| crystal | space group | case | expt. | functional | remark | result |
|---|---|---|---|---|---|---|
| Ni4IrSi10 | No. 71 | - | - | PET-OMat-S (machine-learned potential) | - | formation energy per atom -0.39 eV/atom |
| HgZn2Te3 | P63mc | - | - | r2SCAN | - | K0 45 GPa |
| ZrTiN2 | P4/mmm | -1.5% uniaxial strain along [001] | - | PBE | - | unit-cell parameter a 3.160 Å; length of lattice vector c 4.372 Å; ρ 6.355 g/cm^3; mean nearest-neighbour (NN) spacing 2.186 Å; shortest Ti–neighbor distance in the first coordination shell 2.186 Å; longest Ti–X distance (X = first-shell neighbor) 2.235 Å |
| PbB2GeO6 | R-3 | -1.5% biaxial strain in the (0001) plane | - | PBEsol | - | unit-cell parameter a 4.734 Å; length of lattice vector c 16.89 Å; ρ 6.039 g/cm^3; mean nearest-neighbour (NN) spacing 1.544 Å; shortest B–neighbor distance in the first coordination shell 1.377 Å; longest B–X distance (X = first-shell neighbor) 1.377 Å |
| RuAsP | No. 31 | - | - | r2SCAN | doubtful: it includes the strain energy of another functional's geometry | formation energy per atom -0.56 eV/atom |
| Al2O3 | No. 148 | ε_biax = -4.5% in the (0001) plane, all other strains zero | unstrained Al2O3 (α (sapphire), R-3c): band gap = 8.8 eV | HSE06 | - | theoretical VBM–CBM gap 8.59 eV |
| Co2Cu3 | R-3m | +3% biaxial strain in the (0001) plane | - | MACE-MPA-0 (machine-learned potential) | - | E(ε) − E(0) 21.29 meV per atom; direction-averaged in-plane stress σip (positive for tension) 9.148 GPa |
| NiPtCo2Fe2 | No. 99 | under biaxial strain of +1.2% in the (001) plane | - | PBE | - | magnetization M 1.66 μ_B/atom |
| SnNbBa2O6 | No. 123 | - | - | MACE-MPA-0 (machine-learned potential) | - | atomic volume 14.8 Å³ per atom |
| RhLi | No. 187 | - | - | PBEsol | - | mean density of states in a window of roughly ±0.2 eV centred on EF 0.853 states/eV per atom |
| PbSnCe2O6 | No. 146 | - | - | r2SCAN | doubtful: this method may have relaxed the cell to another structure than the given one | atomic volume 17.6 Å³ per atom |
| HfSrP6 | No. 8 | at the lattice parameters of SrHfAs6 | - | PBE | - | mean density of states in a window of roughly ±0.2 eV centred on EF 0.328 states/eV per atom |